[r²SCAN] ordered Si0.5Sn0.5 in Cm, No. 8, biaxially strained by -1.5% in the (001) plane: ΔE vs. the undeformed cell = 5.367 meV/atom, average in-plane normal stress (+ tensile, − compressive) = -1.957 GPa
[SevenNet-0 (machine-learned potential)] HfO2 in Pbcn, +0.75% uniaxial strain along [001]: ΔE vs. the undeformed cell = 0.454 meV/atom, uniaxial stress (tension positive) = 1.566 GPa
[PET-OMat-S (machine-learned potential)] Ti2Fe3Al in P4/mmm, No. 123, uniaxially strained by +3% along [001]: ΔE vs. the undeformed cell = 9.568 meV/atom, uniaxial stress (tension positive) = 7.948 GPa
[PET-OMat-S (machine-learned potential)] FeZn2Al6 in P-62m, -1% biaxial strain in the (0001) plane: ΔE vs. the undeformed cell = 1.503 meV/atom, average in-plane normal stress (+ tensile, − compressive) = -1.595 GPa